Calculated properties

Compound; Case; Functional; Remark; Computed gap between the doped cell's filled and empty bands (at the sampled k-points) [eV]
2H-MoTe₂ (P63/mmc) doped on the Te site to Br/(Br + Te) = 6.25% (1.6×10²¹ cm⁻³); bulk van der Waals crystal, ordered neutral dopants, lattice fixed at undoped-host r2SCAN+rVV10 values, m (Cs) site, without spin-orbit coupling; HSE06 on r2SCAN+rVV10 geometries; "not checked against measurements; another form is close in energy, and other methods may prefer it"; 0.672
Si (Fd-3m) doped with 1.56 at.% substitutional S (7.7×10²⁰ cm⁻³); periodically repeated neutral dopants, lattice constants fixed at the undoped r2SCAN values, no SOC; HSE06 on r2SCAN geometries; "not checked against measurements; its carriers are neither clearly free nor bound"; 0.026
Pmc21 MgZnO₂ doped with 1.3×10^21 cm^-3 W on Mg sites (6.25% substitution); ordered-alloy crystal, periodically repeated neutral dopant, fixed undoped r2SCAN cell, mirror-only (m) site, no spin–orbit coupling; HSE06 on r2SCAN geometries; "not checked against measurements; another form is close in energy, and other methods may prefer it"; 0.944
S-doped AlN (P63mc, 2.78% of N sites substituted, 1.3×10²¹ cm⁻³); periodic neutral doping, host r2SCAN lattice, single mirror plane at the site, without spin-orbit coupling; LAK on r2SCAN geometries; "not checked against measurements; other states lie between the host-like edges"; 1.246
tin-doped R3m InGaZnO₄ with a dopant concentration of 3.1×10²¹ cm⁻³ (25% of the zinc sites); Ga and Zn ordered into separate layers, periodic C1h impurity centers in the neutral charge state, lattice vectors from r2SCAN before doping, SOC off; TASK on r2SCAN geometries; "not checked against measurements; the host is distorted throughout the cell; another form is close in energy, and other methods may prefer it"; 1.280